With DFT (r2SCAN), we obtain for NiAl (CsCl structure) Σ3 (112)[1-10] STGB containing Ta substituted for Al (boundary loaded with 1.24 solute atoms per nm²) a minimum Ta–Ni separation of 2.47 angstrom, a minimum Ta–Al separation of 2.87 angstrom and an increase in normal expansion over the pure, solute-free grain boundary of 0.03 angstrom.